First-principles data

Formula, Case, Theory, Remark, Result
α-cristobalite SiO2(101) with 4.9 single silanols per nm², "reaction O-InMe2* + H2O → O-InMe(OH)* + CH4 (co-reactant's ligand exchange; following O-H* + InMe3 → O-InMe2* + CH4; the grafted In is bonded to one O and one OH of the surface), 1.63 nm² cell", transition-state theory on ωB97M-V//r²SCAN+rVV10 with a CCSD(T) cluster correction, r2SCAN+rVV10 missed its lab check on barriers, "common logarithm of the barrier-crossing frequency per free site, in s⁻¹, from the gas at 1 Torr and 100 °C -6.0; common logarithm of the barrier-crossing frequency per free site, in s⁻¹, from the gas at 1 Torr and 200 °C -4.3; common logarithm of the barrier-crossing frequency per free site, in s⁻¹, from the gas at 1 Torr and 300 °C -3.2; common logarithm of the barrier-crossing frequency per free site, in s⁻¹, from the gas at 1 Torr and 400 °C -2.4; log10 of the surface reaction rate constant in s⁻¹, starting from the adsorbed state, at 100 °C -3.5; log10 of the surface reaction rate constant in s⁻¹, starting from the adsorbed state, at 200 °C 0.1"
Cl-passivated Si(110), "reaction SiH2(g) + Cl* → SiH2Cl* (insertion in a surface bond) at a surface Si atom, slab model with a 1.25 nm² lateral cell", transition-state theory on HSE06-D3(BJ)//r²SCAN+rVV10 with a ωB97M-V cluster correction, not checked against measurements; a structure isn't fully relaxed; includes the strain of a crowded layer, "common logarithm of the barrier-crossing frequency per free site, in s⁻¹, from the gas at 1 Torr and 400 °C 0.6; common logarithm of the barrier-crossing frequency per free site, in s⁻¹, from the gas at 1 Torr and 600 °C 0.9; common logarithm of the barrier-crossing frequency per free site, in s⁻¹, from the gas at 1 Torr and 800 °C 1.2; common logarithm of the barrier-crossing frequency per free site, in s⁻¹, from the gas at 1 Torr and 1000 °C 1.4"
H-terminated Si(001)-(2×1), "reaction GaCl3(g) + H* → GaCl2* + HCl(g) (exchange with a surface group; the two bonds swap partners) at a surface Ge atom next to Ge, slab model with a 2.36 nm² lateral cell", transition-state theory on r²SCAN+rVV10, not checked against measurements, "common logarithm of the barrier-crossing frequency per free site, in s⁻¹, from the gas at 1 Torr and 400 °C -0.8; common logarithm of the barrier-crossing frequency per free site, in s⁻¹, from the gas at 1 Torr and 600 °C 0.0; common logarithm of the barrier-crossing frequency per free site, in s⁻¹, from the gas at 1 Torr and 800 °C 0.5; common logarithm of the barrier-crossing frequency per free site, in s⁻¹, from the gas at 1 Torr and 1000 °C 0.9; log10 of the surface reaction rate constant in s⁻¹, starting from the adsorbed state, at 400 °C 5.4; log10 of the surface reaction rate constant in s⁻¹, starting from the adsorbed state, at 600 °C 7.2"